crystal & symmetry & system & theory & remark & result \\
\hline
a-InZnO (In:Zn = 1:2) & - & O atom (neighbours Zn at 2.02 Å (which has 4 O), Zn at 2.06 Å (4 O), Zn at 2.09 Å (4 O), In at 2.12 Å (5 O); 2.34 Å from the defect) at an O vacancy (charge +2; the missing O was bonded to 3 In and 2 Zn; nearest metals Zn at 2.2 Å, In at 2.4 Å, In at 2.4 Å, Zn at 2.4 Å and In at 2.6 Å) & LAK on r²SCAN geometries & such values missed their lab check; a learned potential made the glass & ¹⁷O C_Q 3.30 MHz; η (EFG) 0.59 \\
GaLi₂Pd & F-43m & crystal structure from r2SCAN & r²SCAN + Boltzmann transport with a constant mean free path & not checked against measurements & orbital MR (B ⊥ I, Bλ = 100 T nm, three-axis average) 0.38 %; orbital MR (B ⊥ I, Bλ = 1000 T nm, three-axis average) 17 %; longitudinal orbital magnetoresistance Δρ/ρ at Bℓ = 100 T nm, averaged over three axes 0.17 %; longitudinal orbital magnetoresistance Δρ/ρ at Bℓ = 1000 T nm, averaged over three axes 6.2 % \\
amorphous-phase Ga₂O₃ & - & O atom (neighbours Ga at 1.87 Å (which has 5 O), Ga at 1.89 Å (5 O), Ga at 1.93 Å (3 O); 2.9 Å from the defect) at an O vacancy (charge +1; the missing O was bonded to 3 Ga; nearest metals Ga at 1.6 Å, Ga at 2.8 Å, Ga at 2.9 Å, Ga at 3.2 Å and Ga at 3.3 Å) & DFT (r2SCAN) & a learned potential made the glass; this form is never the stable one in HSE06 & l = 0 component of the spin population in the atom's PAW augmentation sphere 0.004 electrons; α minus β p-electron population in the atom's PAW sphere 0.051 electrons \\
interstitial H near the interface of Al2O3 on As-terminated In0.5Ga0.5As(001) & - & within the In₀.₅Ga₀.₅As layer, 1.2 Å from In₀.₅Ga₀.₅As–Al₂O₃ interface 2 at that layer's lower (001) face, As termination, bonding to 1 As at net charge +1 and 1 As at -1 & hybrid DFT (HSE06) & one site in one model; one charge is only metastable; this method missed its lab check; includes rebonding & mass-weighted displacement ΔQ between charge states +1 and 0 13.9 amu^½ Å \\